Computed values

formula  case  method  DOS within ~0.2 eV of E<sub>F</sub> [states/eV per atom]  E(ε) − E(0) [meV per atom]  mean biaxial stress (tension positive) [GPa]
ε-Hf<sub>3</sub>N<sub>2</sub>  biaxially strained by +1% in the (0001) plane  DFT-PBEsol  0.333  3.666  4.262